Computed values

According to PBE0, zinc-blende ZnTe (+2.4% biaxial strain in the (001) plane, other dimensions held) has a computed minimum direct band gap of 2.221 eV. As measured, unstrained ZnTe (F-43m) has a band gap of 2.26 eV (298 K).
At the PW91 level, Au2In3Sb (R3m) shows a DOS within ~0.2 eV of E_F of 0.371 states/eV per atom.
According to PET-OMAD-S (machine-learned potential), AgYOSe (R3m, no. 160) (at 16 GPa) has a volume per atom of 15.5 Å³ per atom.
At the PBEsol level, InAl2N3 (I-4m2) shows a mass density of 4.872 g/cm^3, a mean nearest-neighbour (NN) spacing of 1.947 Å, a lattice parameter a of 3.233 Å, a c-axis lattice parameter of 13.74 Å and an average of the 4 shortest interatomic distances from the In site of 2.131 Å.